AuAlSe2 (C2/c) | PBEsol+D3 | hole eff. mass (directional harmonic avg.): 0.519 m₀
BaSc2HfO6 (R3) | r2SCAN+D3(BJ) (remark: doubtful) | hole eff. mass (directional harmonic avg.): 3.167 m₀